Computed values

Compound  Case  Method  Remark  Result
amorphous SiO2 with 4.1 OH per nm²  reaction [C4H10O2Si]H* + MoO2Cl2 → [C4H10O2Si]MoO2Cl* + HCl at a full inhibitor layer of butyltrihydroxysilane (bound by Si(nBu)(OH)3 + H* → SiC4H11O2* + H2O; 2.8 per nm²), less one molecule per cell,, 1.45 nm² cell  HSE06-D3(BJ)//r²SCAN+rVV10  not checked against measurements; one patch of a glass that a learned potential made; the separated products may be too high; the slab has a lower form  reaction energy from the separated reactants to the separated products -0.34 eV
clean (0001) facet of Ru  reaction Ti(NMe2)4 → Ti(NMe2)3* + NMe2* (Ti(NMe2)4 = tetrakis(dimethylamido)titanium) at a full inhibitor layer of acetylacetone (enol) (bound by Hacac → C5H7O2* + ½ H2; 2.5 per nm²), less one molecule per cell,, supercell area of 1.57 nm²  rev-vdW-DF2//r²SCAN+rVV10  not checked against measurements; a product has no bond to the surface, and might desorb; the inhibitors move aside, over an unknown barrier  reaction energy from the separated reactants to the adsorbed products 0.62 eV
EtCp* + O* → cyclo[C(CHCH3)CHCHCHCH]* + OH* on Ir(111)  -  rev-vdW-DF2  not checked against measurements  surface reaction energy ΔE, each adsorbate in its own cell -0.30 eV
bare TiN(100)  reaction [C2H6N]* + Ru(tmm)(CO)3 → [C2H6N]Ru(tmm)(CO)2* + CO (Ru(tmm)(CO)3 = tricarbonyl(trimethylenemethane)ruthenium) at a full inhibitor layer of bis(dimethylamino)dimethylsilane (bound by SiMe2(NMe2)2 → SiC4H12N* + C2H6N*; 1.1 per nm²), 1.78 nm² cell  optB88-vdW//r²SCAN+rVV10  not checked against measurements; its electronic state is in doubt; other bonds change too  reaction energy from the separated reactants to the adsorbed products 0.57 eV; reaction energy from the separated reactants to the separated products 1.54 eV
PO* dissociation to O* and P* on the Rh(211) surface  -  RPBE//rev-vdW-DF2  not checked against measurements  surface reaction energy ΔE, each adsorbate in its own cell -0.10 eV
clean (111) facet of Cu  reaction Hf(NMe2)4 → C8H23HfN4* + H* (by C-H scission; Hf(NMe2)4 = tetrakis(dimethylamido)hafnium) at a full inhibitor layer of acetic acid (bound by AcOH → C2H3O2* + ½ H2; 6.7 per nm²), less one molecule per cell,, supercell area of 1.48 nm²  r²SCAN+rVV10  not checked against measurements; a product has no bond to the surface, and might desorb  reaction energy from the separated reactants to the adsorbed products 0.13 eV
clean (110) facet of W  reaction HfCp(NMe2)3 → C11H22HfN3* + H* (by C-H scission; HfCp(NMe2)3 = (cyclopentadienyl)tris(dimethylamido)hafnium) at a full inhibitor layer of hexafluoroacetylacetone (enol) (bound by Hhfac → C5HO2F6* + ½ H2; 2.0 per nm²), less one molecule per cell,, supercell area of 1.48 nm²  rev-vdW-DF2//r²SCAN+rVV10  not checked against measurements  reaction energy from the separated reactants to the adsorbed products -2.48 eV
surface reaction Mo(cyclo[C(CH2CH2)CHCHCHCH])_ads → Mo_ads + cyclo[C(CH2CH2)CHCHCHCH]_ads on Mo(110)  -  optB88-vdW//rev-vdW-DF2  this method puts whole depositions too far uphill  surface reaction energy ΔE, each adsorbate in its own cell -0.26 eV